When a gallium dangling bond back-bonded to three N atoms with an F atom added, near the interface of Si3N4 on GaN(1-100) (at a depth of 0.6 Å in the GaN from interface 1) is calculated with HISS (remark: one site in one model; a metastable level in HSE06; a lower structure may be missing; the passivant also bonds to other atoms; the carrier is trapped on other atoms nearby; the same calculation in HSE06 missed its lab check), the +1/0 trap level above the GaN valence band edge is 1.39 eV. We ran HISS on oxygen vacancy near the Al2O3/GaN(0001) interface (amorphous Al2O3 on GaN(0001) (Ga face), interface no. 1, 4.8 Å from the interface into the Al2O3) (remark: one site in one model; one charge is only metastable; includes a wider rearrangement of the stack; the defect moves or rebonds away from this site; a lower structure may be missing; the same calculation in HSE06 missed its lab check) and found that its +2/+1 trap level above the GaN valence band edge is 5.00 eV.